Relaxed structures from a DFT study of these cases, among others:
- the reaction HCl(g) → HCl(surface, split or whole) on initially bare monoclinic HfO2(-111), after adsorbing 0.8 HCl per nm²
- the reaction HCl(g) → HCl(surface, split or whole) on initially bare monoclinic HfO2(-111), after adsorbing 1.5 HCl per nm²
- the removal of one surface atom as H2O(g) on initially bare monoclinic HfO2(-111), after adsorbing 1.5 HCl per nm²
- the reaction HCl(g) → HCl(surface, split or whole) on initially bare monoclinic HfO2(-111), after adsorbing 3.1 HCl per nm²
- the removal of one surface atom as H2O(g) on initially bare monoclinic HfO2(-111), after adsorbing 3.1 HCl per nm²
- the reaction HCl(g) → HCl(surface, split or whole) on initially bare monoclinic HfO2(-111), after adsorbing 5.3 HCl per nm²
- the removal of one surface atom as HfCl4(g) on initially bare monoclinic HfO2(-111), after adsorbing 5.3 HCl per nm²
- the removal of one surface atom as H2O(g) on initially bare monoclinic HfO2(-111), after adsorbing 5.3 HCl per nm²

They can include metastable forms and reference structures, such as a clean host or a free molecule. Learned potentials proposed many of the starting structures, and made any amorphous part.

The surface at one coverage (ClHHf36O72), relaxed in r2SCAN+rVV10 with the first 36 atoms held:
110
Lattice="11.8704 0 0 -4.9449 11.0328 0 0 0 28" pbc="T T F"
O 7.925 3.174 2
O 2.319 6.852 2
O -3.286 10.529 2
O 10.59 0.415 2.448
O 4.985 4.093 2.448
O -0.62 7.771 2.448
O 4.385 0.5 2.553
O -1.22 4.177 2.553
O 5.045 7.855 2.553
O 8.164 0.628 2.949
Hf 9.442 2.306 2.904
O 2.559 4.306 2.949
Hf 3.837 5.984 2.904
O -3.046 7.983 2.949
Hf -1.768 9.662 2.904
O 1.771 1.988 3.136
O 8.036 5.665 3.136
O 2.431 9.343 3.136
Hf 3.791 2.556 3.16
Hf -1.815 6.234 3.16
Hf 4.451 9.911 3.16
Hf 6.25 0.095 3.445
Hf 0.579 0.316 3.425
Hf 0.645 3.773 3.445
Hf 6.844 3.994 3.425
Hf 6.91 7.45 3.445
Hf 1.239 7.671 3.425
O 5.826 2.099 3.943
O 0.221 5.776 3.943
O 6.486 9.454 3.943
O -0.571 2.208 4.154
O 5.695 5.886 4.154
O 0.089 9.564 4.154
O 8.513 3.061 4.492
O 2.908 6.738 4.492
O -2.697 10.416 4.492
O 3.743 2.915 5.12
O -1.867 6.576 5.128
O 4.394 10.261 5.134
O 6.644 0.177 5.498
O 1.03 3.865 5.496
O 7.3 7.532 5.498
O 0.226 0.27 5.737
O 6.493 3.948 5.735
O 0.89 7.625 5.728
Hf 5.502 2.02 6.038
Hf -0.122 5.699 6.031
Hf 6.142 9.389 6.026
O 4.215 0.43 6.16
O -1.396 4.109 6.192
O 4.873 7.785 6.178
Hf -0.286 2.253 6.289
Hf 5.975 5.922 6.281
Hf 0.377 9.604 6.271
Hf 8.532 3.505 6.494
Hf 2.931 7.228 6.488
Hf -2.668 10.908 6.497
O 9.654 1.671 6.585
O 4.051 5.354 6.61
O -1.562 9.033 6.58
Hf 2.765 3.756 6.726
Hf -2.829 7.455 6.728
Hf 8.36 0.098 6.772
O 1.758 1.849 7.041
O 8.043 5.505 7.051
O 2.422 9.199 7.053
O 7.23 1.926 7.28
O 1.62 5.613 7.275
O -3.987 9.282 7.271
O 4.455 2.823 7.609
O -1.082 6.571 7.632
O 5.167 10.223 7.643
O -0.23 2.783 8.293
O 6.068 6.492 8.291
O 0.407 10.126 8.27
O 8.851 3.587 8.631
O 3.266 7.252 8.603
O -2.363 10.926 8.605
O 2.45 3.708 8.834
O -3.173 7.357 8.815
O 8.018 0.034 8.865
Hf 7.784 5.394 9.213
Hf 1.418 1.795 9.345
O 6.405 3.885 9.278
Hf 2.008 5.691 9.326
Hf 2.065 9.192 9.347
Hf -3.584 9.355 9.322
Hf 7.642 2.05 9.462
O 0.252 0.098 9.604
Hf 4.475 3.24 9.558
Hf -1.11 6.935 9.596
O 0.908 7.497 9.577
Hf 5.161 10.579 9.6
O 5.696 1.528 9.821
Hf 5.01 7.191 9.799
Hf -1.179 3.465 9.923
O 0.13 5.181 9.883
O 6.398 8.782 9.896
Hf -0.53 10.875 9.857
O 9.666 1.522 10.04
O 3.907 5.335 10.23
O -1.72 8.964 10.206
O 3.272 1.692 10.307
O -2.295 5.411 10.261
O 3.939 9.023 10.3
O 0.367 2.607 10.788
O 6.617 6.216 10.844
O 0.984 9.991 10.767
H 6.536 5.562 11.548
Cl 7.941 3.17 11.723

The surface at one coverage (Cl2H2Hf36O72), relaxed in r2SCAN+rVV10 with the first 36 atoms held:
112
Lattice="11.8704 0 0 -4.9449 11.0328 0 0 0 28" pbc="T T F"
O 7.925 3.174 2
O 2.319 6.852 2
O -3.286 10.529 2
O 10.59 0.415 2.448
O 4.985 4.093 2.448
O -0.62 7.771 2.448
O 4.385 0.5 2.553
O -1.22 4.177 2.553
O 5.045 7.855 2.553
O 8.164 0.628 2.949
Hf 9.442 2.306 2.904
O 2.559 4.306 2.949
Hf 3.837 5.984 2.904
O -3.046 7.983 2.949
Hf -1.768 9.662 2.904
O 1.771 1.988 3.136
O 8.036 5.665 3.136
O 2.431 9.343 3.136
Hf 3.791 2.556 3.16
Hf -1.815 6.234 3.16
Hf 4.451 9.911 3.16
Hf 6.25 0.095 3.445
Hf 0.579 0.316 3.425
Hf 0.645 3.773 3.445
Hf 6.844 3.994 3.425
Hf 6.91 7.45 3.445
Hf 1.239 7.671 3.425
O 5.826 2.099 3.943
O 0.221 5.776 3.943
O 6.486 9.454 3.943
O -0.571 2.208 4.154
O 5.695 5.886 4.154
O 0.089 9.564 4.154
O 8.513 3.061 4.492
O 2.908 6.738 4.492
O -2.697 10.416 4.492
O 3.741 2.906 5.119
O -1.868 6.588 5.133
O 4.394 10.275 5.123
O 6.638 0.174 5.499
O 1.032 3.859 5.497
O 7.307 7.534 5.498
O 0.225 0.273 5.734
O 6.493 3.95 5.735
O 0.898 7.638 5.727
Hf 5.503 2.02 6.037
Hf -0.127 5.71 6.022
Hf 6.156 9.382 6.032
O 4.875 7.782 6.14
O 4.213 0.425 6.186
O -1.393 4.111 6.192
Hf -0.292 2.26 6.298
Hf 5.996 5.928 6.281
Hf 0.363 9.614 6.286
Hf 8.523 3.538 6.508
Hf 2.947 7.22 6.47
Hf -2.686 10.866 6.48
O 9.664 1.677 6.602
O 4.054 5.358 6.609
O -1.559 9.035 6.582
Hf 8.368 0.116 6.744
Hf 2.774 3.774 6.712
Hf -2.852 7.455 6.772
O 1.767 1.831 7.046
O 8.045 5.522 7.056
O 2.421 9.198 7.06
O 7.236 1.93 7.274
O 1.622 5.622 7.264
O -3.976 9.285 7.279
O 4.463 2.834 7.599
O -1.063 6.588 7.627
O 5.101 10.166 7.603
O -0.192 2.834 8.315
O 6.058 6.527 8.258
O 0.449 10.126 8.325
O 8.893 3.569 8.622
O 3.239 7.284 8.588
O -2.316 10.947 8.612
O 2.439 3.696 8.803
O 8.021 0.025 8.861
O -3.172 7.401 8.862
O 0.197 0.167 9.221
Hf 1.491 1.736 9.204
O 6.439 3.845 9.24
Hf 2.184 9.099 9.219
Hf 2.026 5.68 9.315
Hf 7.695 5.475 9.352
Hf 7.646 2.041 9.451
Hf 4.502 3.279 9.542
Hf -3.555 9.396 9.455
Hf 5.171 10.593 9.54
Hf -1.071 6.923 9.579
O 0.965 7.494 9.703
Hf -0.598 10.893 9.85
O 5.725 1.49 9.874
Hf -1.283 3.513 9.857
O 0.158 5.121 9.889
Hf 5.116 7.187 9.861
O 6.403 8.877 9.906
O 9.713 1.52 10.017
O -1.501 8.908 10.051
O 3.306 1.74 10.219
O 3.898 5.305 10.173
O -2.27 5.415 10.237
O 3.933 9.03 10.3
O 6.584 6.252 10.766
O 0.381 2.55 10.854
O 1.053 9.983 10.88
H 0.323 1.92 11.582
H 0.871 9.325 11.558
Cl 8.125 3.199 11.662
Cl -3.167 10.586 11.694

The surface at one coverage (Cl4H4Hf36O72), relaxed in r2SCAN+rVV10 with the first 36 atoms held:
116
Lattice="11.8704 0 0 -4.9449 11.0328 0 0 0 28" pbc="T T F"
O 7.925 3.174 2
O 2.319 6.852 2
O -3.286 10.529 2
O 10.59 0.415 2.448
O 4.985 4.093 2.448
O -0.62 7.771 2.448
O 4.385 0.5 2.553
O -1.22 4.177 2.553
O 5.045 7.855 2.553
O 8.164 0.628 2.949
Hf 9.442 2.306 2.904
O 2.559 4.306 2.949
Hf 3.837 5.984 2.904
O -3.046 7.983 2.949
Hf -1.768 9.662 2.904
O 1.771 1.988 3.136
O 8.036 5.665 3.136
O 2.431 9.343 3.136
Hf 3.791 2.556 3.16
Hf -1.815 6.234 3.16
Hf 4.451 9.911 3.16
Hf 6.25 0.095 3.445
Hf 0.579 0.316 3.425
Hf 0.645 3.773 3.445
Hf 6.844 3.994 3.425
Hf 6.91 7.45 3.445
Hf 1.239 7.671 3.425
O 5.826 2.099 3.943
O 0.221 5.776 3.943
O 6.486 9.454 3.943
O -0.571 2.208 4.154
O 5.695 5.886 4.154
O 0.089 9.564 4.154
O 8.513 3.061 4.492
O 2.908 6.738 4.492
O -2.697 10.416 4.492
O 3.74 2.931 5.13
O -1.879 6.585 5.138
O 4.405 10.282 5.114
O 6.637 0.176 5.492
O 1.045 3.856 5.513
O 7.311 7.52 5.502
O 0.243 0.292 5.747
O 6.5 3.96 5.731
O 0.89 7.626 5.734
Hf 5.489 2.024 6.042
Hf 6.169 9.376 6.024
O 4.202 0.425 6.145
Hf -0.143 5.718 6.061
O 4.878 7.787 6.147
O -1.399 4.103 6.182
Hf -0.274 2.282 6.303
Hf 5.987 5.939 6.281
Hf 0.362 9.609 6.264
Hf 8.526 3.521 6.479
Hf 2.938 7.209 6.461
Hf -2.683 10.879 6.479
O 9.672 1.682 6.604
O 4.061 5.363 6.589
O -1.56 9.042 6.581
Hf 8.369 0.119 6.714
Hf 2.815 3.775 6.777
Hf -2.814 7.452 6.797
O 2.426 9.2 7.025
O 1.782 1.871 7.097
O 8.02 5.512 7.089
O 7.243 1.938 7.263
O 1.633 5.6 7.277
O -3.983 9.27 7.269
O 4.476 2.788 7.62
O 5.096 10.16 7.585
O -1.126 6.543 7.658
O -0.172 2.863 8.329
O 6.011 6.477 8.313
O 0.463 10.185 8.267
O 8.874 3.584 8.601
O 3.297 7.291 8.562
O -2.361 10.935 8.57
O 8.023 0.037 8.823
O -3.236 7.383 8.913
O 2.632 3.82 8.979
O 0.174 0.183 9.175
Hf 1.467 1.72 9.218
Hf 7.727 5.41 9.229
Hf 2.143 9.127 9.169
O 6.443 3.817 9.293
Hf 1.896 5.75 9.345
O 0.875 7.538 9.324
Hf 7.678 2.027 9.432
Hf -3.588 9.407 9.428
Hf 5.153 10.628 9.507
Hf 4.585 3.037 9.673
Hf -1.129 6.957 9.754
Hf 5.011 7.347 9.811
Hf -0.623 10.802 9.813
O 5.772 1.386 9.863
Hf -1.297 3.531 9.875
O 0.112 5.111 9.851
O 6.356 8.877 9.89
O -1.576 8.969 9.942
O 9.711 1.536 9.959
O 3.283 1.573 10.204
O -2.344 5.366 10.213
O 3.898 9.104 10.258
O 3.493 6.08 10.714
O 0.369 2.554 10.85
O 6.477 6.195 10.83
O 0.971 9.828 10.834
H 3.703 5.465 11.448
H 0.693 9.093 11.42
H 6.301 5.552 11.536
H 0.381 2.033 11.661
Cl 8.214 3.155 11.661
Cl -3.357 10.496 11.693
Cl 4.658 3.773 12.053
Cl -0.398 7.2 12.127

The surface at one coverage (Cl4H4Hf36O72), relaxed in r2SCAN+rVV10 with the first 36 atoms held:
116
Lattice="11.8704 0 0 -4.9449 11.0328 0 0 0 28" pbc="T T F"
O 7.925 3.174 2
O 2.319 6.852 2
O -3.286 10.529 2
O 10.59 0.415 2.448
O 4.985 4.093 2.448
O -0.62 7.771 2.448
O 4.385 0.5 2.553
O -1.22 4.177 2.553
O 5.045 7.855 2.553
O 8.164 0.628 2.949
Hf 9.442 2.306 2.904
O 2.559 4.306 2.949
Hf 3.837 5.984 2.904
O -3.046 7.983 2.949
Hf -1.768 9.662 2.904
O 1.771 1.988 3.136
O 8.036 5.665 3.136
O 2.431 9.343 3.136
Hf 3.791 2.556 3.16
Hf -1.815 6.234 3.16
Hf 4.451 9.911 3.16
Hf 6.25 0.095 3.445
Hf 0.579 0.316 3.425
Hf 0.645 3.773 3.445
Hf 6.844 3.994 3.425
Hf 6.91 7.45 3.445
Hf 1.239 7.671 3.425
O 5.826 2.099 3.943
O 0.221 5.776 3.943
O 6.486 9.454 3.943
O -0.571 2.208 4.154
O 5.695 5.886 4.154
O 0.089 9.564 4.154
O 8.513 3.061 4.492
O 2.908 6.738 4.492
O -2.697 10.416 4.492
O 3.735 2.915 5.117
O -1.87 6.6 5.126
O 4.397 10.269 5.124
O 6.64 0.167 5.501
O 1.03 3.855 5.495
O 7.309 7.532 5.502
O 0.229 0.275 5.731
O 6.5 3.957 5.729
O 0.895 7.645 5.73
Hf 5.496 2.028 6.029
Hf 6.157 9.375 6.032
Hf -0.124 5.716 6.051
O 4.218 0.425 6.189
O -1.396 4.103 6.176
O 4.873 7.78 6.162
Hf -0.285 2.264 6.282
Hf 5.989 5.94 6.28
Hf 0.37 9.619 6.305
Hf 8.53 3.515 6.481
Hf 2.926 7.187 6.472
Hf -2.686 10.881 6.472
O 9.665 1.673 6.591
O 4.066 5.359 6.592
O -1.55 9.05 6.596
Hf 8.373 0.117 6.741
Hf 2.756 3.802 6.729
Hf -2.819 7.463 6.77
O 1.766 1.848 7.041
O 8.049 5.51 7.056
O 2.436 9.185 7.062
O 7.238 1.926 7.262
O 1.636 5.623 7.26
O -3.967 9.293 7.28
O 4.452 2.842 7.578
O -1.121 6.54 7.62
O 5.118 10.179 7.605
O -0.195 2.827 8.302
O 6.099 6.547 8.286
O 0.475 10.16 8.365
O 8.896 3.565 8.601
O 3.292 7.265 8.608
O -2.333 10.993 8.593
O 2.429 3.725 8.83
O 8.033 0.026 8.852
O -3.18 7.384 8.876
O 0.196 0.172 9.245
Hf 1.492 1.758 9.196
O 6.476 3.847 9.201
Hf 7.792 5.407 9.198
Hf 2.198 9.069 9.168
O 0.901 7.526 9.33
Hf -3.57 9.399 9.434
Hf 7.641 2.028 9.45
Hf 4.528 3.275 9.506
Hf 2.038 5.698 9.464
Hf 5.178 10.605 9.544
Hf -1.087 6.946 9.641
O 5.722 1.484 9.846
Hf -1.255 3.521 9.839
O 0.138 5.121 9.847
Hf 5.045 7.194 9.82
Hf -0.661 10.934 9.837
O 6.411 8.841 9.926
O 9.694 1.541 10.043
O 4.124 5.25 10
O -1.53 8.963 9.954
O 3.297 1.757 10.216
O -2.303 5.353 10.211
O 3.963 9.033 10.238
O 0.384 2.562 10.848
O 6.662 6.222 10.836
Cl 1.097 9.946 11.421
H 0.346 1.96 11.6
H 6.599 5.6 11.571
Cl 7.936 3.152 11.708
Cl -3.116 10.577 11.684
O -0.623 7.161 11.836
Cl 2.325 6.457 11.868
H 0.293 6.85 12.038
H -0.611 8.108 12.041

The surface at one coverage (Cl7H7Hf36O72), relaxed in r2SCAN+rVV10 with the first 36 atoms held:
122
Lattice="11.8704 0 0 -4.9449 11.0328 0 0 0 28" pbc="T T F"
O 7.925 3.174 2
O 2.319 6.852 2
O -3.286 10.529 2
O 10.59 0.415 2.448
O 4.985 4.093 2.448
O -0.62 7.771 2.448
O 4.385 0.5 2.553
O -1.22 4.177 2.553
O 5.045 7.855 2.553
O 8.164 0.628 2.949
Hf 9.442 2.306 2.904
O 2.559 4.306 2.949
Hf 3.837 5.984 2.904
O -3.046 7.983 2.949
Hf -1.768 9.662 2.904
O 1.771 1.988 3.136
O 8.036 5.665 3.136
O 2.431 9.343 3.136
Hf 3.791 2.556 3.16
Hf -1.815 6.234 3.16
Hf 4.451 9.911 3.16
Hf 6.25 0.095 3.445
Hf 0.579 0.316 3.425
Hf 0.645 3.773 3.445
Hf 6.844 3.994 3.425
Hf 6.91 7.45 3.445
Hf 1.239 7.671 3.425
O 5.826 2.099 3.943
O 0.221 5.776 3.943
O 6.486 9.454 3.943
O -0.571 2.208 4.154
O 5.695 5.886 4.154
O 0.089 9.564 4.154
O 8.513 3.061 4.492
O 2.908 6.738 4.492
O -2.697 10.416 4.492
O 3.728 2.905 5.131
O -1.879 6.581 5.12
O 4.392 10.253 5.13
O 6.642 0.156 5.508
O 1.041 3.845 5.5
O 7.29 7.532 5.509
O 0.239 0.283 5.732
O 6.491 3.96 5.726
O 0.894 7.628 5.74
Hf -0.118 5.706 6.046
Hf 5.48 2.031 6.051
Hf 6.132 9.395 6.069
O 4.215 0.424 6.206
O -1.39 4.103 6.197
O 4.875 7.774 6.245
Hf -0.276 2.264 6.268
Hf 5.984 5.945 6.3
Hf 0.373 9.615 6.287
Hf 8.522 3.516 6.449
Hf 2.924 7.151 6.484
O -1.56 9.042 6.544
Hf -2.682 10.864 6.459
O 9.665 1.689 6.566
O 4.055 5.352 6.56
Hf -2.825 7.466 6.748
Hf 8.409 0.109 6.758
Hf 2.794 3.784 6.776
O 8.026 5.514 7.027
O 1.792 1.841 7.057
O 2.451 9.155 7.054
O 7.239 1.934 7.245
O 1.621 5.589 7.281
O -3.976 9.286 7.282
O 4.504 2.883 7.629
O -1.137 6.547 7.599
O 5.149 10.24 7.637
O -0.169 2.776 8.3
O 0.443 10.086 8.334
O 6.023 6.378 8.39
O 8.825 3.586 8.551
O -2.375 10.943 8.568
O 3.257 7.156 8.65
O 8.008 0.03 8.853
O 2.503 3.744 8.916
O -3.227 7.342 8.855
Hf 2.134 9.05 9.112
Hf 1.495 1.704 9.159
Hf 7.756 5.374 9.152
O 0.197 0.179 9.368
Hf 7.598 1.993 9.392
O 0.872 7.495 9.424
Hf -3.583 9.372 9.427
O 6.498 3.795 9.484
Hf 1.948 5.686 9.495
Hf -1.151 6.905 9.617
O 5.66 1.377 9.695
Hf 4.532 3.145 9.694
Hf -1.302 3.541 9.745
O 0.056 5.112 9.685
Hf 5.143 10.688 9.717
O -1.527 8.896 9.799
Hf -0.707 10.857 9.84
Hf 5.026 7.337 9.904
O 6.381 8.843 9.88
O 9.623 1.681 9.969
O 3.9 9.05 10.06
O 3.245 1.637 10.182
O -2.356 5.276 10.22
O 4.079 5.33 10.296
H 4.158 5.136 11.253
Cl 6.906 6.251 11.349
Cl 0.406 2.613 11.356
Cl 1.082 9.905 11.405
O 7.642 2.162 11.592
Cl -2.876 10.37 11.684
O -0.899 7.159 11.84
Cl 1.864 5.973 12.04
H 8.198 1.545 12.1
H 6.802 2.381 12.061
O 4.475 7.571 12.116
H -0.899 8.096 12.081
Cl 4.875 3.224 12.228
H -0.052 6.782 12.169
Cl 4.993 10.741 12.24
H 4.527 8.529 12.328
H 3.577 7.268 12.355

The surface at one coverage (Cl7H7Hf36O72), relaxed in r2SCAN+rVV10 with the first 36 atoms held:
122
Lattice="11.8704 0 0 -4.9449 11.0328 0 0 0 28" pbc="T T F"
O 7.925 3.174 2
O 2.319 6.852 2
O -3.286 10.529 2
O 10.59 0.415 2.448
O 4.985 4.093 2.448
O -0.62 7.771 2.448
O 4.385 0.5 2.553
O -1.22 4.177 2.553
O 5.045 7.855 2.553
O 8.164 0.628 2.949
Hf 9.442 2.306 2.904
O 2.559 4.306 2.949
Hf 3.837 5.984 2.904
O -3.046 7.983 2.949
Hf -1.768 9.662 2.904
O 1.771 1.988 3.136
O 8.036 5.665 3.136
O 2.431 9.343 3.136
Hf 3.791 2.556 3.16
Hf -1.815 6.234 3.16
Hf 4.451 9.911 3.16
Hf 6.25 0.095 3.445
Hf 0.579 0.316 3.425
Hf 0.645 3.773 3.445
Hf 6.844 3.994 3.425
Hf 6.91 7.45 3.445
Hf 1.239 7.671 3.425
O 5.826 2.099 3.943
O 0.221 5.776 3.943
O 6.486 9.454 3.943
O -0.571 2.208 4.154
O 5.695 5.886 4.154
O 0.089 9.564 4.154
O 8.513 3.061 4.492
O 2.908 6.738 4.492
O -2.697 10.416 4.492
O 3.731 2.907 5.122
O -1.872 6.591 5.128
O 4.387 10.254 5.122
O 6.634 0.162 5.498
O 1.037 3.834 5.502
O 7.301 7.534 5.51
O 0.236 0.273 5.731
O 6.497 3.969 5.737
O 0.893 7.634 5.727
Hf 5.483 2.039 6.052
Hf -0.125 5.708 6.05
Hf 6.143 9.386 6.053
O 4.216 0.423 6.218
O -1.386 4.1 6.208
O 4.875 7.777 6.215
Hf -0.28 2.253 6.275
Hf 5.987 5.956 6.318
Hf 0.379 9.614 6.268
Hf 8.521 3.512 6.456
Hf 2.927 7.176 6.469
Hf -2.682 10.845 6.472
O 9.659 1.685 6.551
O 4.058 5.359 6.58
O -1.548 9.041 6.57
Hf 8.387 0.119 6.744
Hf 2.788 3.782 6.746
Hf -2.811 7.469 6.774
O 8.058 5.528 7.039
O 2.424 9.18 7.045
O 1.798 1.806 7.054
O 7.234 1.931 7.241
O 1.636 5.605 7.253
O -3.979 9.282 7.288
O 4.476 2.869 7.62
O -1.105 6.558 7.62
O 5.127 10.23 7.608
O -0.178 2.735 8.309
O 0.428 10.098 8.337
O 6.064 6.431 8.376
O 8.837 3.561 8.557
O 3.24 7.253 8.611
O -2.342 10.895 8.632
O 7.984 0.033 8.842
O 2.42 3.683 8.855
O -3.106 7.414 8.906
Hf 7.756 5.383 9.139
Hf 2.144 9.059 9.133
Hf 1.515 1.695 9.151
O 0.192 0.161 9.343
O 6.468 3.846 9.324
Hf 7.623 2.025 9.431
Hf 2.013 5.667 9.421
O 0.889 7.494 9.474
Hf -3.673 9.373 9.484
Hf 4.482 3.31 9.648
Hf 5.119 10.642 9.624
O 0.078 5.068 9.672
Hf -1.083 6.807 9.681
O 5.686 1.482 9.754
Hf -1.304 3.495 9.772
O 6.327 8.793 9.777
Hf -0.583 11.006 9.794
O 9.671 1.601 9.914
Hf 4.939 7.25 9.936
O 4.011 5.306 10.037
O 3.878 9.062 10.148
O 3.255 1.688 10.234
O -2.338 5.251 10.17
O -1.504 8.989 10.186
H -1.451 8.842 11.153
Cl 6.928 6.235 11.332
Cl 0.413 2.561 11.374
Cl 1.102 10.014 11.386
O 1.872 5.765 11.592
Cl 7.845 2.648 11.85
O 4.968 3.487 11.828
Cl -3.447 10.115 11.884
O 5.368 10.554 11.861
H 5.884 3.174 12.037
H 1.015 6.098 11.957
H 4.944 4.417 12.102
H 2.609 6.23 12.061
Cl -0.842 6.953 12.212
H 5.012 9.723 12.223
H 6.301 10.605 12.154
Cl 4.247 7.357 12.434

The surface at one coverage (Cl9H9Hf36O72), relaxed in r2SCAN+rVV10 with the first 36 atoms held:
126
Lattice="11.8704 0 0 -4.9449 11.0328 0 0 0 28" pbc="T T F"
O 7.925 3.174 2
O 2.319 6.852 2
O -3.286 10.529 2
O 10.59 0.415 2.448
O 4.985 4.093 2.448
O -0.62 7.771 2.448
O 4.385 0.5 2.553
O -1.22 4.177 2.553
O 5.045 7.855 2.553
O 8.164 0.628 2.949
Hf 9.442 2.306 2.904
O 2.559 4.306 2.949
Hf 3.837 5.984 2.904
O -3.046 7.983 2.949
Hf -1.768 9.662 2.904
O 1.771 1.988 3.136
O 8.036 5.665 3.136
O 2.431 9.343 3.136
Hf 3.791 2.556 3.16
Hf -1.815 6.234 3.16
Hf 4.451 9.911 3.16
Hf 6.25 0.095 3.445
Hf 0.579 0.316 3.425
Hf 0.645 3.773 3.445
Hf 6.844 3.994 3.425
Hf 6.91 7.45 3.445
Hf 1.239 7.671 3.425
O 5.826 2.099 3.943
O 0.221 5.776 3.943
O 6.486 9.454 3.943
O -0.571 2.208 4.154
O 5.695 5.886 4.154
O 0.089 9.564 4.154
O 8.513 3.061 4.492
O 2.908 6.738 4.492
O -2.697 10.416 4.492
O 3.723 2.891 5.122
O -1.878 6.573 5.119
O 4.394 10.245 5.12
O 6.642 0.159 5.501
O 1.02 3.841 5.5
O 7.296 7.521 5.51
O 0.234 0.289 5.721
O 6.492 3.95 5.737
O 0.899 7.633 5.739
Hf 5.488 2.023 6.037
Hf 6.152 9.39 6.043
Hf -0.134 5.719 6.059
O 4.227 0.422 6.215
O 4.883 7.773 6.243
Hf -0.297 2.268 6.289
O -1.395 4.1 6.253
Hf 5.986 5.94 6.304
Hf 0.383 9.613 6.301
O 9.642 1.681 6.538
Hf 8.522 3.486 6.475
O 4.052 5.341 6.542
Hf 2.934 7.156 6.474
Hf -2.671 10.874 6.462
O -1.551 9.057 6.557
Hf 8.401 0.102 6.74
Hf 2.779 3.782 6.733
Hf -2.802 7.47 6.744
O 1.751 1.848 7.034
O 8.051 5.487 7.032
O 2.474 9.165 7.033
O -3.955 9.318 7.241
O 7.212 1.917 7.26
O 1.623 5.581 7.257
O 4.475 2.861 7.607
O -1.108 6.599 7.603
O 5.178 10.267 7.594
O -0.288 2.649 8.389
O 5.995 6.322 8.373
O 0.459 10.032 8.364
O 3.255 7.143 8.637
O -2.33 11.007 8.624
O 8.816 3.474 8.656
O 8.076 0.053 8.838
O -3.23 7.378 8.808
O 2.48 3.69 8.866
Hf 1.395 1.711 9.114
Hf 7.729 5.373 9.117
Hf 2.149 9.015 9.111
O 0.229 0.124 9.431
Hf 7.522 1.953 9.431
O 6.447 3.791 9.425
Hf 1.932 5.653 9.434
O 0.88 7.474 9.404
Hf -3.593 9.345 9.388
Hf 4.524 3.202 9.614
Hf 5.173 10.542 9.643
O 5.58 1.4 9.67
O 0.042 5.089 9.662
Hf -1.138 6.976 9.686
O 6.339 8.768 9.665
Hf -1.335 3.65 9.95
Hf 4.991 7.288 9.94
O -1.603 8.971 9.936
Hf -0.644 10.791 9.953
O -2.367 5.389 10.052
O 3.927 9.023 10.057
O 9.605 1.598 10.22
O 4.024 5.263 10.21
O 3.163 1.644 10.34
H 9.725 1.459 11.186
H 4.127 5.149 11.181
H 3.109 1.704 11.317
Cl 0.62 2.594 11.325
Cl 6.92 6.22 11.309
Cl 1.372 9.896 11.292
O -3.72 9.369 11.539
O 7.383 2.066 11.587
O 1.803 5.779 11.582
H 0.918 6.09 11.926
H 7.319 9.712 11.947
H 6.51 2.347 11.958
H 8.092 2.582 12.064
H 2.51 6.29 12.064
Cl -0.814 7.009 12.144
H -2.943 9.7 12.055
Cl 4.721 3.291 12.192
Cl 5.483 10.649 12.16
Cl 9.716 3.641 12.344
Cl 4.175 7.289 12.348
Cl -1.34 10.862 12.415
